{"compound": "Hf₃TaO", "space_group": "Pm3̄m", "method": "SOGGA", "remark": "without LO-TO splitting", "top zone-centre optical mode [cm⁻¹]": 510}
{"compound": "GeSi6C", "space_group": "P3m1", "system": "+1.5% biaxial strain in the (0001) plane", "method": "GFN1-xTB (tight binding)", "atomic volume [A^3/atom]": 20.0}
{"compound": "InCdBiCl₆", "space_group": "P312", "method": "rev-vdW-DF2", "remark": "doubtful: it includes the strain energy of another functional's geometry", "formation enthalpy [eV atom⁻¹]": -1.12}
{"compound": "Ba₃SiSeS₃O", "space_group": "R3m", "method": "r2SCAN+D3(BJ)-ATM", "one-third of the trace of the high-frequency dielectric tensor": 4.336, "mean long-wavelength refractive index": 2.082, "birefringence n∥ − n⊥ relative to the optic axis": -0.157}